Calculated properties

Al2CoDy (Cmcm, no. 63) by MACE-MPA-0 (machine-learned potential) → incompressibility 82 GPa